DFT results

Formula	Space group	Functional	Result
C8H8FNO2	P21/c	r²SCAN+rVV10	N 2p orbital occupancy per atom 3.9; occupied N 2p band center relative to the valence band maximum -6.85 eV; F 2p orbital occupancy per atom 5.2; occupied F 2p band center relative to the valence band maximum -5.56 eV
Li2C2 (dilithium acetylide)	Immm	DFT (r2SCAN)	m_e* along b 0.48 m₀; effective electron mass in the c direction 0.52 m₀; electron mass parallel to the a-axis 1.2 m₀